crystal & case & functional & remark & Arrhenius activation energy of the reaction from the adsorbed state at 250 °C [eV] & log10 k$_{fwd}$ (k$_{fwd}$ in s⁻¹, adsorbed reactant) at 250 °C & log10 of the back-reaction rate constant in s⁻¹ at 250 °C & log10 of the probability of reaction per gas-surface collision at 250 °C \\
\hline
amorphous SiO2 with 4.1 OH per nm² & reaction [C4H9O3P]H* + Ru(EtCp)(dmpd) → [C4H9O3P]Ru(EtCp)* + Hdmpd (Ru(EtCp)(dmpd) = (2,4-dimethylpentadienyl)(ethylcyclopentadienyl)ruthenium) at a full inhibitor layer of butylphosphonic acid (bound by BuPO3H2 + OH* → PC4H10O3* + H2O; 3.4 per nm²), less one molecule per cell,, 1.45 nm² cell, gas at 10 Pa & transition-state theory on optB88-vdW//r²SCAN+rVV10 & not checked against measurements; from a constrained structure, not a true saddle; one patch of a glass that a learned potential made; the slab has a lower form; with estimated vibrations & 0.75 & 6.1 & 2.6 & -2.5 \\